Simulation summary

At the DFT-HSE06 level, NaBiS2 (Pm) shows an E_rel (reference: R3m ordering, 40% unlike pairs) of 49.27 meV per atom.